amorphous indium gallium zinc oxide with an atomic ratio of In:Ga:Zn = 1:1:4, O atom (neighbours Ga at 1.84 Å (which has 4 O), Zn at 1.91 Å (4 O), Zn at 1.94 Å (4 O)), undefected host, quenched structure no. 4, broadening width 1 eV, energies corrected to reproduce the experimental peak in ZnO | r2SCAN with half a core hole (remark: not checked against measurements; a learned potential made the glass) | absolute height of the 1st of 2 peaks in the oxygen K-edge absorption spectrum 1.46 Mb | X-ray absorption cross-section σ at the 2nd of 2 O K-edge peaks 0.54 Mb
amorphous indium gallium zinc oxide with an atomic ratio of In:Ga:Zn = 1:2:1, mean spectrum of 8 random O atoms, undefected host, quenched structure no. 1, broadening width 1 eV, energies corrected to reproduce the experimental peak in ZnO | LAK with a full core hole on r2SCAN geometries (remark: not checked against measurements; a learned potential made the glass) | peak photoabsorption cross section in the single-peaked O K-edge spectrum 0.96 Mb
amorphous indium gallium zinc oxide with an atomic ratio of In:Ga:Zn = 4:2:3, O atom (neighbours In at 2.10 Å (which has 6 O), In at 2.12 Å (6 O), In at 2.13 Å (6 O)), undefected host, quenched structure no. 1, broadening width 1 eV, energies corrected to reproduce the experimental peak in ZnO | r2SCAN with a full core hole (remark: not checked against measurements; a learned potential made the glass) | absolute height of the 1st of 2 peaks in the oxygen K-edge absorption spectrum 1.11 Mb | X-ray absorption cross-section σ at the 2nd of 2 O K-edge peaks 0.88 Mb
amorphous indium zinc oxide with an atomic In:Zn ratio of 1:1, O atom (neighbours Zn at 1.92 Å (which has 4 O), In at 2.18 Å (6 O), In at 2.23 Å (5 O), In at 2.38 Å (3 O); 3.76 Å from the defect) at an O vacancy (charge 0; the missing O was bonded to 2 In and 1 Zn; nearest metals In at 1.7 Å, Zn at 2.0 Å, In at 2.2 Å, In at 3.1 Å and Zn at 3.8 Å), broadened by 1 eV, energy scale aligned to the experimental peak of ZnO | LAK with a full core hole on r2SCAN geometries (remark: not checked against measurements; a learned potential made the glass) | absolute height of the 1st of 4 peaks in the oxygen K-edge absorption spectrum 1.03 Mb | X-ray absorption cross-section σ at the 2nd of 4 O K-edge peaks 0.83 Mb | peak absorption cross section σ$_{peak}$ at the oxygen K edge (3rd peak out of 4) 0.59 Mb | peak absorption cross section σ$_{peak}$ at the oxygen K edge (4th peak out of 4) 0.51 Mb